Computed values

Compound  Symmetry  System  Theory  Mean density of states in a window of roughly ±0.4 eV centred on EF [states/eV per atom]
Al₆TiTa₂₃C₁₈  P31m, No. 157  -  r2SCAN+SOC  0.295
Al₅Cu₂Co₂Ir  C2/m, No. 12  substitutional Si impurity at the Al site (Si_Al) (next to 3 Al, 3 Co, 3 Cu and 2 Ir), site fraction 1/15  r2SCAN meta-GGA  0.419
W₂Nb₅Ta₅  C2/m, No. 12  substitutional vanadium impurity at the Ta site (next to 6 Nb, 6 Ta and 2 W), site fraction 1/15  r2SCAN meta-GGA  1.112
La₈As₅P  I-4, No. 82  substitutional Sb impurity at the As site (Sb_As) (site 2 of 2), 10% Sb substitution  DFT-LDA  0.844